DFT results

Q: What does PBE give for the (001) surface of IrO2 (P42/mnm) (7.9 Å film)?
A: The DOS within ~0.2 eV of E_F is 0.849 states/eV per atom.

Q: What does optB88-vdW give for a (111)-oriented δ-TiH2 surface (#225) (7.7 Å film)?
A: The DOS within ~0.2 eV of E_F is 0.757 states/eV per atom.

Task: estimate the RPBE result for N1 Ti2 (#141).
Answer: DOS within ~0.2 eV of E_F 0.410 states/eV per atom

Q: What does r²SCAN give for a (010)-oriented Ni1 S2 Ti1 surface (#44) (16.9 Å film)?
A: The DOS within ~0.2 eV of E_F is 0.451 states/eV per atom.

Q: What does PBE give for a (10-10) film of TaMoN2 (about 8 Å thick, with As for the outermost N)?
A: The DOS within ~0.2 eV of E_F is 0.582 states/eV per atom.

Q: What does r²SCAN give for a (100)-oriented Al1 Si2 Y2 surface (#71) (8.1 Å film) (remark: doubtful)?
A: The DOS within ~0.2 eV of E_F is 0.554 states/eV per atom.

Task: estimate the LDA result for hcp Ag (#194).
Answer: DOS within ~0.2 eV of E_F 0.293 states/eV per atom

Q: What does rev-vdW-DF2 give for a (100) surface slab of Ge2 Nb1 Si2 W1 (about 12 Å thick (on the ordered crystal's own axes), with Pt for the outermost Ge)?
A: The DOS within ~0.2 eV of E_F is 0.523 states/eV per atom.